DFT (PBEsol) run on double perovskite cesium silver indium bromide, selenium on the bromine site, 16.7% Se doping finished: mean dopant–neighbour distance over the 2 closest atoms = 2.546 Å
PBE+D3(BJ) run on trigonal tellurium (P3121), substitutional antimony, 11.1% Sb doping (remark: doubtful) finished: mean dopant–neighbour distance over the 2 closest atoms = 3.010 Å
DFT (PBE) run on sulfur (P3121), substitutional bismuth, sublattice concentration 1/27 finished: mean dopant–neighbour distance over the 2 closest atoms = 2.568 Å, ΔV/V (per-atom volumes) = 3.338 %